First-principles data

Formula  Symmetry  Case  Theory  Remark  Highest optical phonon frequency at Γ [cm^-1]
GaSbO4  F-43m  -  DFT (PBEsol)  doubtful: two programs disagree under PBEsol; without LO-TO splitting  981
Ca2La4Sn2ON  I4/mmm  -  PET-OMat-S (machine-learned potential)  without LO-TO splitting  335
Te2Se  P63mc  at 1.5 GPa  r2SCAN+D3(BJ)  without LO-TO splitting  208
In2Al2PBi3  P-4m2  -  PET-OMAD-S (machine-learned potential)  without LO-TO splitting  303